Calculated properties

TiNiCu2 in P4/nmm was studied in PBEsol, where its volume equals 12.2 Å3/atom.
Within PBEsol, the Sc6NiGa5 (010) surface in Cmmm, no. 65 (film thickness 6.9 Å) is found to have a density of states within about 0.2 eV of the Fermi energy of 0.915 states/eV per atom.
A neutral H interstitial in Nb6WIr in Amm2 (32-atom cell) was studied in HSE06, where its density of states within about 0.4 eV of the Fermi energy equals 0.524 states/eV per atom.
O_{i}⁰ in Sb4Se3 in R-3m, no. 166 (28-atom host supercell, Se-rich regime) was studied in rev-vdW-DF2, where its ΔEf equals -1.01 eV.
Within HSE06, Lu substituting for Yb (3-fold site) in Yb5Cu2Cd in Fmmm (1 in 20) (remark: doubtful: it includes the strain energy of another functional's geometry) is found to have a substitution energy of 0.11 eV.
Within MS-PBEl, V_{In}⁰ (site 4 of 4) in In4GaAl2N7 in Cm, no. 8 (supercell size: 28 atoms, reference: pure elements) (remark: doubtful: it includes the strain energy of another functional's geometry) is found to have a ΔEf of 5.07 eV.
RuBiO4 in Cmcm, no. 63 was studied in PBEsol+DMFT, where its maximum dynamically screened moment of a d shell in the paramagnetic state equals 0.734 μ_B, its maximum short-time (τ = 0) d-shell moment equals 1.787 μ_B and its m*/m_band equals 1.671.
Within r2SCAN, a neutral Ti vacancy (site 6 of 7) in WTi7Si5Ge3 in Pm (32-atom cell, from the pure elements) (remark: doubtful: it includes the strain energy of another functional's geometry) is found to have a ΔEf of 2.13 eV.
Within r2SCAN, the (010) surface of In3Ga2As3Sb2 in Imm2 (6.5 Å film) is found to have an ionization potential (IP) of 4.60 eV.
Within r2SCAN+rVV10, Ag substituting for Cu in ScPd2Cu in P4/mmm (1 in 8) is found to have a density of states within about 0.4 eV of the Fermi energy of 0.366 states/eV per atom.
Within HSE12, Zn substituting for Al in Nb2Al in I4/mcm (1 in 16) is found to have a density of states within about 0.4 eV of the Fermi energy of 0.455 states/eV per atom.
CsPbInCl6 in P312, no. 149 was studied in r2SCAN+rVV10, where its E_form equals -1.65 eV/atom.
The (10-11) surface of Pt2PdGe4 in R-3m (10.2 Å film) was studied in PBEsol, where its density of states within about 0.2 eV of the Fermi energy equals 0.464 states/eV per atom.
Within HSEsol, ZrTiV3Ir in R3m, no. 160 is found to have a density of states within about 0.4 eV of the Fermi energy of 0.395 states/eV per atom.
Within r2SCAN+D3(BJ), ZrSHBr in R3m is found to have a volume of 17.9 Å3/atom.
Within HSE06, a (100) slab of Ni2AgSn (~9 Å slab cut parallel to {0001} of the hexagonal parent structure, with Bi occupying the outermost Sn sites) is found to have a density of states within about 0.2 eV of the Fermi energy of 0.294 states/eV per atom.